At the PBE level, cesium silver bromide (CsAgBr2) [Cmcm] shows a theoretical smallest valence-to-conduction band separation at the same k-point of 2.36 eV.
At the r²SCAN+U level, cobalt molybdenum chloride (CoMoCl6) [C2] shows a theoretical smallest valence-to-conduction band separation at the same k-point of 0.94 eV.
At the r²SCAN+rVV10 level, MnAs2Se2S2 [C2/c] shows a maximum atomic magnetic moment μ_max of 4.27 Bohr magnetons, a saturation magnetization of 0.00 T and an energy change from FM to the most stable non-FM ordering of -17 meV per magnetic atom.
At the PBE level, CrRuAs [Pnma] shows an enthalpy of formation of -0.14 eV per atom.
At the PBE level, RbNiBr3 [P63/mmc] shows a mass density of 4.20 g/cm^3, an energy above the lowest-energy combination of other phases of -1 meV/atom and an E_coh of 2.88 eV per atom.
At the r²SCAN level, Ca4NH5 [Immm] shows a total magnetic moment per atom of 0.00 μB/atom.
According to HSE06, nickel manganese iodide (NiMnI2) [P3m1] has a theoretical smallest valence-to-conduction band separation at the same k-point of 2.01 eV.
According to r²SCAN, the Gd-Pt-Au compound GdPt2Au2 [Cmmm] has an enthalpy of formation of -0.73 eV per atom.